{"formula": "Ga1 S1", "sg": "#166", "case": "n-type carriers", "xc": "PBEsol on HSE06 bands", "remark": "Along at least one direction, the mobility isn't converged", "effective density of states (300 K) [×10¹⁹ per cm³]": 4.3, "modelled thermopower at 300 K for a carrier density of 1 × 10¹⁸ cm⁻³ [μV/K]": -490, "modeled (S²σ)_max at 300 K [μW/(cm K²)]": 21, "electronic part of the relative permittivity (εel)": 5.80, "total dielectric constant (electronic + ionic)": 8.1, "maximum phonon energy [meV]": 46}
{"formula": "Nb2C", "sg": "Pnma", "xc": "r2SCAN", "phonon free energy Fph(50 K) [meV atom⁻¹]": 63, "phonon free energy Fph(100 K) [meV atom⁻¹]": 61, "phonon free energy Fph(200 K) [meV atom⁻¹]": 52, "phonon free energy Fph(298 K) [meV atom⁻¹]": 35, "phonon free energy Fph(600 K) [meV atom⁻¹]": -54, "phonon free energy Fph(1000 K) [meV atom⁻¹]": -228}
{"formula": "Gd3BiO7", "sg": "P-1", "case": "at 600 K", "xc": "r2SCAN", "lattice thermal conductivity κL [W/m·K]": 1.8, "isotopically pure lattice thermal conductivity [W/m·K]": 1.8, "lattice thermal conductivity including grain-boundary scattering (100 nm grains) [W/m·K]": 1.5, "lattice thermal diffusivity αL [mm²/s]": 0.67, "heat capacity at constant volume (Cv) [MJ/(m³ K)]": 2.73, "heat-capacity-weighted phonon–phonon linewidth in per cent of frequency": 6.8}
{"formula": "BaZn2Si2O7", "sg": "Cmcm", "case": "electrons", "xc": "HSE06 + spin-orbit coupling", "Seebeck coefficient at 600 K and a carrier concentration of 1e+18 cm⁻³ [μV/K]": -473, "Seebeck coefficient at 600 K and a carrier concentration of 1e+19 cm⁻³ [μV/K]": -278, "Seebeck coefficient at 600 K and a carrier concentration of 1e+20 cm⁻³ [μV/K]": -109}
{"formula": "O13 Te6 Zn1", "sg": "#148", "xc": "r2SCAN", "total (electronic + ionic) dielectric constant": 26.2}
{"formula": "rutile ZnF2", "sg": "#136", "case": "n-type carriers", "xc": "HSE06 + spin-orbit coupling", "Seebeck coefficient at 600 K and a carrier concentration of 1e+18 cm⁻³ [μV/K]": -482, "Seebeck coefficient at 600 K and a carrier concentration of 1e+19 cm⁻³ [μV/K]": -287, "Seebeck coefficient at 600 K and a carrier concentration of 1e+20 cm⁻³ [μV/K]": -115}
{"formula": "MgZn3S4", "sg": "Pm", "case": "holes", "xc": "HSE06 + spin-orbit coupling", "maximum S²σ/τ at 300 K [×10¹⁰ W/(m K² s)]": 11, "maximum S²σ/τ at 600 K [×10¹⁰ W/(m K² s)]": 34, "maximum S²σ/τ at 900 K [×10¹⁰ W/(m K² s)]": 57}
{"formula": "Cu2 Mg1 S2 Se2 Si1", "sg": "#42", "case": "mobile holes (h⁺)", "xc": "r2SCAN + spin-orbit coupling", "maximum S²σ/τ at 300 K [×10¹⁰ W/(m K² s)]": 23, "maximum S²σ/τ at 600 K [×10¹⁰ W/(m K² s)]": 53, "maximum S²σ/τ at 900 K [×10¹⁰ W/(m K² s)]": 70}